{"compound": "Zr2NiSi2", "space_group": "P4/mbm, #127", "method": "PBEsol+DMFT", "largest lasting moment of a d shell in the paramagnet [μB]": 0.043, "largest instantaneous moment of a d shell [μB]": 1.023, "mass enhancement of the quasiparticles": 1.097}
{"compound": "VWSe3Te", "space_group": "P3m1, #156", "system": "in the NbWSe3Te lattice", "method": "PBEsol+DMFT", "largest lasting moment of a d shell in the paramagnet [μB]": 0.695, "largest instantaneous moment of a d shell [μB]": 1.951, "mass enhancement of the quasiparticles": 1.675}
{"compound": "Zn2CoSn", "space_group": "P63/mmc, #194", "method": "PBEsol+DMFT", "largest lasting moment of a d shell in the paramagnet [μB]": 0.122, "largest instantaneous moment of a d shell [μB]": 1.303, "mass enhancement of the quasiparticles": 1.267}
{"compound": "Ti2Cd", "space_group": "I4/mmm, #139", "method": "PBEsol+DMFT", "largest lasting moment of a d shell in the paramagnet [μB]": 0.121, "largest instantaneous moment of a d shell [μB]": 1.698, "mass enhancement of the quasiparticles": 1.197}
{"compound": "Li2MnSnSe4", "space_group": "I-4, #82", "method": "PBEsol+DMFT", "largest lasting moment of a d shell in the paramagnet [μB]": 4.808, "largest instantaneous moment of a d shell [μB]": 4.828}
{"compound": "ScNb2Si", "space_group": "P4/mmm, #123", "method": "PBEsol+DMFT", "largest lasting moment of a d shell in the paramagnet [μB]": 0.121, "largest instantaneous moment of a d shell [μB]": 1.725, "mass enhancement of the quasiparticles": 1.095}
{"compound": "CoAgTe4", "space_group": "P2/m, #10", "method": "PBEsol+DMFT", "largest lasting moment of a d shell in the paramagnet [μB]": 0.120, "largest instantaneous moment of a d shell [μB]": 1.353, "mass enhancement of the quasiparticles": 1.114}
{"compound": "TaWMo2", "space_group": "C2/m", "method": "PBEsol+DMFT", "largest lasting moment of a d shell in the paramagnet [μB]": 0.039, "largest instantaneous moment of a d shell [μB]": 1.735, "mass enhancement of the quasiparticles": 1.051}
{"compound": "AuPd", "space_group": "Pmma, #51", "system": "in the AuAg lattice", "method": "PBEsol+DMFT", "largest lasting moment of a d shell in the paramagnet [μB]": 0.037, "largest instantaneous moment of a d shell [μB]": 0.631, "mass enhancement of the quasiparticles": 1.069}
{"compound": "Cs2AgRhF6", "space_group": "Fm-3m, #225", "system": "in the Cs2KRhF6 lattice", "method": "PBEsol+DMFT", "largest lasting moment of a d shell in the paramagnet [μB]": 0.018, "largest instantaneous moment of a d shell [μB]": 0.806}
{"compound": "RuO2", "space_group": "P42/mnm, #136", "system": "+1.5% axial strain in the [100] direction", "method": "PBEsol+DMFT", "largest lasting moment of a d shell in the paramagnet [μB]": 0.688, "largest instantaneous moment of a d shell [μB]": 1.673, "mass enhancement of the quasiparticles": 1.710}
{"compound": "CrCo5", "space_group": "P-62m", "system": "on the lattice of CrIr5", "method": "PBEsol+DMFT", "largest lasting moment of a d shell in the paramagnet [μB]": 3.992, "largest instantaneous moment of a d shell [μB]": 4.153}
{"compound": "Ni4AuGa3", "space_group": "P4/mmm, #123", "method": "PBEsol+DMFT", "largest lasting moment of a d shell in the paramagnet [μB]": 0.059, "largest instantaneous moment of a d shell [μB]": 0.966, "mass enhancement of the quasiparticles": 1.275}
{"compound": "MgNi", "space_group": "P4/mmm, #123", "method": "PBEsol+DMFT", "largest lasting moment of a d shell in the paramagnet [μB]": 0.062, "largest instantaneous moment of a d shell [μB]": 0.858, "mass enhancement of the quasiparticles": 1.254}
{"compound": "NiGa2O4", "space_group": "P-3m1, #164", "method": "PBEsol+DMFT", "largest lasting moment of a d shell in the paramagnet [μB]": 1.878, "largest instantaneous moment of a d shell [μB]": 1.912}
{"compound": "Ta2Ru3VN6", "space_group": "P-6m2", "system": "on the lattice of Ta2Nb3VN6", "method": "PBEsol+DMFT", "largest lasting moment of a d shell in the paramagnet [μB]": 0.221, "largest instantaneous moment of a d shell [μB]": 1.681, "mass enhancement of the quasiparticles": 1.189}
{"compound": "rutile NbO2", "system": "at 2.5 GPa", "method": "PBEsol+DMFT", "largest lasting moment of a d shell in the paramagnet [μB]": 0.144, "largest instantaneous moment of a d shell [μB]": 1.441, "mass enhancement of the quasiparticles": 1.164}
{"compound": "ordered Co5Si0.5Ge0.5", "space_group": "Imm2, #44", "method": "PBEsol+DMFT", "largest lasting moment of a d shell in the paramagnet [μB]": 0.626, "largest instantaneous moment of a d shell [μB]": 1.544, "mass enhancement of the quasiparticles": 2.005}
{"compound": "MnCo2Ge", "space_group": "Fm-3m", "system": "+0.8% uniaxial strain along [111]", "method": "PBEsol+DMFT", "largest lasting moment of a d shell in the paramagnet [μB]": 3.414, "largest instantaneous moment of a d shell [μB]": 3.592}
{"compound": "SrRh2P2", "space_group": "P3221, #154", "method": "PBEsol+DMFT", "largest lasting moment of a d shell in the paramagnet [μB]": 0.000, "largest instantaneous moment of a d shell [μB]": 1.164}
{"compound": "LaNiGe2Sn", "space_group": "I4mm", "method": "PBEsol+DMFT", "largest lasting moment of a d shell in the paramagnet [μB]": 0.022, "largest instantaneous moment of a d shell [μB]": 0.972, "mass enhancement of the quasiparticles": 1.051}
{"compound": "1T-NiTe2", "space_group": "P-3m1", "method": "PBEsol+DMFT", "largest lasting moment of a d shell in the paramagnet [μB]": 0.073, "largest instantaneous moment of a d shell [μB]": 0.998, "mass enhancement of the quasiparticles": 1.133}
{"compound": "cubic perovskite BaMoO3", "system": "-0.5% axial strain in the [001] direction", "method": "PBEsol+DMFT", "largest lasting moment of a d shell in the paramagnet [μB]": 0.576, "largest instantaneous moment of a d shell [μB]": 1.801, "mass enhancement of the quasiparticles": 1.599}
{"compound": "hcp Ru", "space_group": "P63/mmc", "method": "PBEsol+DMFT", "largest lasting moment of a d shell in the paramagnet [μB]": 0.067, "largest instantaneous moment of a d shell [μB]": 1.584, "mass enhancement of the quasiparticles": 1.183}
{"compound": "LaRh2Li4", "space_group": "I4/mmm, #139", "method": "PBEsol+DMFT", "largest lasting moment of a d shell in the paramagnet [μB]": 0.137, "largest instantaneous moment of a d shell [μB]": 1.127, "mass enhancement of the quasiparticles": 1.133}
{"compound": "Ir2Ru", "space_group": "Immm, #71", "method": "PBEsol+DMFT", "largest lasting moment of a d shell in the paramagnet [μB]": 0.082, "largest instantaneous moment of a d shell [μB]": 1.569, "mass enhancement of the quasiparticles": 1.075}
{"compound": "Nb2VRh", "space_group": "Ama2, #40", "method": "PBEsol+DMFT", "largest lasting moment of a d shell in the paramagnet [μB]": 0.358, "largest instantaneous moment of a d shell [μB]": 1.931, "mass enhancement of the quasiparticles": 1.259}
{"compound": "Nb4Ir", "space_group": "I4/m, #87", "method": "PBEsol+DMFT", "largest lasting moment of a d shell in the paramagnet [μB]": 0.044, "largest instantaneous moment of a d shell [μB]": 1.726, "mass enhancement of the quasiparticles": 1.083}
{"compound": "BeMn3Se4", "space_group": "R3m, #160", "method": "PBEsol+DMFT", "remark": "not the ground state", "largest lasting moment of a d shell in the paramagnet [μB]": 4.808, "largest instantaneous moment of a d shell [μB]": 4.828}
{"compound": "Co9Cu2Pd", "space_group": "Immm, #71", "method": "PBEsol+DMFT", "largest lasting moment of a d shell in the paramagnet [μB]": 1.269, "largest instantaneous moment of a d shell [μB]": 1.752, "mass enhancement of the quasiparticles": 3.507}
{"compound": "Fe5SiAs", "space_group": "P4/mmm", "system": "-2% biaxial strain in the (001) plane", "method": "PBEsol+DMFT", "largest lasting moment of a d shell in the paramagnet [μB]": 1.711, "largest instantaneous moment of a d shell [μB]": 2.244}
{"compound": "Zr2Ti3Ir", "space_group": "R-3m, #166", "method": "PBEsol+DMFT", "largest lasting moment of a d shell in the paramagnet [μB]": 0.147, "largest instantaneous moment of a d shell [μB]": 1.632, "mass enhancement of the quasiparticles": 1.138}